Computed values

According to scalar-relativistic ωB97M-V, an isolated system of one neutral sulfur atom and one neutral technetium atom (pair energy minus the sum of the isolated-atom energies, lowest state found) (remark: not checked against measurements) has an interaction energy ΔE_int at 2 Å of -3.890 eV.
At the scalar-relativistic Hartree-Fock level, an isolated system of one neutral phosphorus atom and one neutral iridium atom (pair energy minus the sum of the isolated-atom energies, lowest state found) (remark: not checked against measurements; lacks spin-orbit coupling, which matters here) shows an interaction energy ΔE_int at 1.5 Å of 10.10 eV, an interaction energy ΔE_int at 1.6 Å of 5.490 eV, an interaction energy ΔE_int at 1.8 Å of 1.284 eV and an interaction energy ΔE_int at 2 Å of -0.303 eV.
According to scalar-relativistic LDA, an isolated system of one neutral hydrogen atom and one neutral hafnium atom (pair energy minus the sum of the isolated-atom energies, lowest state found) (remark: not checked against measurements; lacks spin-orbit coupling, which matters here) has an interaction energy ΔE_int at 0.45 Å of 170.9 eV, an interaction energy ΔE_int at 0.5 Å of 125.8 eV, an interaction energy ΔE_int at 0.6 Å of 70.64 eV, an interaction energy ΔE_int at 0.7 Å of 41.04 eV, an interaction energy ΔE_int at 0.8 Å of 24.33 eV and an interaction energy ΔE_int at 0.9 Å of 14.34 eV.
According to scalar-relativistic ωB97M-V, an isolated pair of neutral Y and W atoms (lowest electronic state found, relative to the separate atoms) (remark: not checked against measurements; lacks spin-orbit coupling, which matters here) has an interaction energy ΔE_int at 1.1 Å of 138.9 eV, an interaction energy ΔE_int at 1.2 Å of 87.18 eV, an interaction energy ΔE_int at 1.3 Å of 54.39 eV, an interaction energy ΔE_int at 1.4 Å of 33.28 eV, an interaction energy ΔE_int at 1.5 Å of 19.82 eV and an interaction energy ΔE_int at 1.6 Å of 11.36 eV.
According to scalar-relativistic CCSD(T), an isolated system of one neutral carbon atom and one neutral titanium atom (pair energy minus the sum of the isolated-atom energies, lowest state found) (remark: not checked against measurements) has an interaction energy ΔE_int at 0.35 Å of 844.1 eV, an interaction energy ΔE_int at 0.4 Å of 608.8 eV, an interaction energy ΔE_int at 0.45 Å of 453.3 eV, an interaction energy ΔE_int at 0.5 Å of 342.9 eV, an interaction energy ΔE_int at 0.6 Å of 194.2 eV and an interaction energy ΔE_int at 0.7 Å of 107.4 eV.
At the scalar-relativistic Hartree-Fock level, an isolated system of one neutral scandium atom and one neutral arsenic atom (pair energy minus the sum of the isolated-atom energies, lowest state found) (remark: not checked against measurements) shows an interaction energy ΔE_int at 2 Å of 1.934 eV and an interaction energy ΔE_int at 2.2 Å of 0.663 eV.
At the scalar-relativistic PBE0 level, an isolated system of one neutral sulfur atom and one neutral nickel atom (pair energy minus the sum of the isolated-atom energies, lowest state found) (remark: not checked against measurements) shows an interaction energy ΔE_int at 0.5 Å of 856.0 eV, an interaction energy ΔE_int at 0.6 Å of 491.5 eV, an interaction energy ΔE_int at 0.7 Å of 272.8 eV, an interaction energy ΔE_int at 0.8 Å of 152.4 eV, an interaction energy ΔE_int at 0.9 Å of 88.58 eV and an interaction energy ΔE_int at 1 Å of 53.37 eV.
At the scalar-relativistic ωB97M-V level, an isolated pair of neutral P and Rb atoms (lowest electronic state found, relative to the separate atoms) (remark: not checked against measurements) shows an interaction energy ΔE_int at 1.1 Å of 78.94 eV, an interaction energy ΔE_int at 1.2 Å of 52.39 eV, an interaction energy ΔE_int at 1.3 Å of 34.63 eV, an interaction energy ΔE_int at 1.4 Å of 22.89 eV, an interaction energy ΔE_int at 1.5 Å of 15.18 eV and an interaction energy ΔE_int at 1.6 Å of 10.11 eV.
According to scalar-relativistic r2SCAN, an isolated system of one neutral arsenic atom and one neutral strontium atom (pair energy minus the sum of the isolated-atom energies, lowest state found) (remark: not checked against measurements) has an interaction energy ΔE_int at 0.7 Å of 620.7 eV, an interaction energy ΔE_int at 0.8 Å of 375.0 eV, an interaction energy ΔE_int at 0.9 Å of 239.9 eV, an interaction energy ΔE_int at 1 Å of 158.7 eV, an interaction energy ΔE_int at 1.1 Å of 106.4 eV and an interaction energy ΔE_int at 1.2 Å of 71.32 eV.
According to scalar-relativistic Hartree-Fock, an isolated system of one neutral niobium atom and one neutral platinum atom (pair energy minus the sum of the isolated-atom energies, lowest state found) (remark: not checked against measurements; lacks spin-orbit coupling, which matters here) has an interaction energy ΔE_int at 1.8 Å of 4.285 eV and an interaction energy ΔE_int at 2 Å of 1.011 eV.
At the scalar-relativistic r2SCAN level, an isolated system of one neutral oxygen atom and one neutral lutetium atom (pair energy minus the sum of the isolated-atom energies, lowest state found) (remark: not checked against measurements) shows an interaction energy ΔE_int at 0.5 Å of 831.1 eV, an interaction energy ΔE_int at 0.6 Å of 453.2 eV, an interaction energy ΔE_int at 0.7 Å of 250.1 eV, an interaction energy ΔE_int at 0.8 Å of 138.8 eV, an interaction energy ΔE_int at 0.9 Å of 77.28 eV and an interaction energy ΔE_int at 1 Å of 42.70 eV.
According to scalar-relativistic PBE0, an isolated system of one neutral germanium atom and one neutral cadmium atom (pair energy minus the sum of the isolated-atom energies, lowest state found) (remark: not checked against measurements) has an interaction energy ΔE_int at 0.8 Å of 444.5 eV, an interaction energy ΔE_int at 0.9 Å of 281.0 eV, an interaction energy ΔE_int at 1 Å of 175.4 eV, an interaction energy ΔE_int at 1.1 Å of 109.4 eV, an interaction energy ΔE_int at 1.2 Å of 68.87 eV and an interaction energy ΔE_int at 1.3 Å of 43.96 eV.